| Compound | Symmetry | Theory | Result |
|---|---|---|---|
| orthorhombic Zn2FeHf3 | Cmmm | DFT-r2SCAN | Hf 5d projected DOS at the Fermi level (states/eV per Hf atom) 0.74; Fe 3d projected DOS at the Fermi level (states/eV per Fe atom) 0.41; Zn 3d projected DOS at the Fermi level (states/eV per Zn atom) 0.017 |
| Ti2MnSi2 | P4/mbm | DFT-r2SCAN | Ti 3d projected DOS at the Fermi level (states/eV per Ti atom) 0.78; Mn 3d projected DOS at the Fermi level (states/eV per Mn atom) 0.43; Si 3p projected DOS at the Fermi level (states/eV per Si atom) 0.12 |
| tetragonal WTi2P2 | P4/mbm | DFT-r2SCAN | Ti 3d projected DOS at the Fermi level (states/eV per Ti atom) 0.74; W 5d projected DOS at the Fermi level (states/eV per W atom) 0.59; P 3p projected DOS at the Fermi level (states/eV per P atom) 0.096 |
| Nb2MoSe4S2 | R3m | r2SCAN+rVV10 | Nb 4d projected DOS at the Fermi level (states/eV per Nb atom) 0.18; Mo 4d projected DOS at the Fermi level (states/eV per Mo atom) 0.018; Se 4p projected DOS at the Fermi level (states/eV per Se atom) 0.024; S 3p projected DOS at the Fermi level (states/eV per S atom) 0.005 |
| Ti4Ag3 | I4/mmm | DFT-r2SCAN | Ti 3d projected DOS at the Fermi level (states/eV per Ti atom) 0.62; Ag 4d projected DOS at the Fermi level (states/eV per Ag atom) 0.034 |
| tetragonal Rh2LaBaN2 | P-4m2 | DFT-r2SCAN | Ba 5d projected DOS at the Fermi level (states/eV per Ba atom) 0.18; La 5d projected DOS at the Fermi level (states/eV per La atom) 0.19; La 4f projected DOS at the Fermi level (states/eV per La atom) 0.044; Rh 4d projected DOS at the Fermi level (states/eV per Rh atom) 0.49; N 2p projected DOS at the Fermi level (states/eV per N atom) 0.24 |
| Ag2PoAt | P-1 | r2SCAN+rVV10 | Ag 4d projected DOS at the Fermi level (states/eV per Ag atom) 0.014; Po 6p projected DOS at the Fermi level (states/eV per Po atom) 0.14; At 6p projected DOS at the Fermi level (states/eV per At atom) 0.022 |
| orthorhombic GaAu3Ag4 | Immm | DFT-r2SCAN | Ag 4d projected DOS at the Fermi level (states/eV per Ag atom) 0.049; Au 5d projected DOS at the Fermi level (states/eV per Au atom) 0.083; Ga 4s projected DOS at the Fermi level (states/eV per Ga atom) 0.14; Ga 4p projected DOS at the Fermi level (states/eV per Ga atom) 0.53 |
| EuMo(PO4)2 | P-1 | r2SCAN+U | Eu 5d projected DOS at the Fermi level (states/eV per Eu atom) 0.014; Eu 4f projected DOS at the Fermi level (states/eV per Eu atom) 4.63; Mo 4d projected DOS at the Fermi level (states/eV per Mo atom) 1.19; P 3p projected DOS at the Fermi level (states/eV per P atom) 0.018; O 2p projected DOS at the Fermi level (states/eV per O atom) 0.11 |
| orthorhombic Cr2PrB6 | Immm | DFT-r2SCAN | Pr 5d projected DOS at the Fermi level (states/eV per Pr atom) 0.26; Cr 3d projected DOS at the Fermi level (states/eV per Cr atom) 1.02; B 2p projected DOS at the Fermi level (states/eV per B atom) 0.092 |
| cubic TiEuO3 | - | DFT-r2SCAN | Eu 5d projected DOS at the Fermi level (states/eV per Eu atom) 0.004; Eu 4f projected DOS at the Fermi level (states/eV per Eu atom) 1.24; Ti 3d projected DOS at the Fermi level (states/eV per Ti atom) 0.060; O 2p projected DOS at the Fermi level (states/eV per O atom) 0.007 |
| tetragonal InNb2Hf | P4/mmm | DFT-r2SCAN | Hf 5d projected DOS at the Fermi level (states/eV per Hf atom) 0.93; Nb 4d projected DOS at the Fermi level (states/eV per Nb atom) 1.20; In 5s projected DOS at the Fermi level (states/eV per In atom) 0.029; In 5p projected DOS at the Fermi level (states/eV per In atom) 0.29 |